Simulation summary

Formula, Symmetry, Case, Functional, Remark, Result
Sc6As5S, C2/m, -, r2SCAN meta-GGA, -, net magnetic moment μ 0.0 μB/atom
MgGa2GeN4, I-42m, interstitial Cu atom (Cu_i), a hydrogen-like model (on r2SCAN's band mass), a hydrogen-like estimate, donor ionization energy 0.03 eV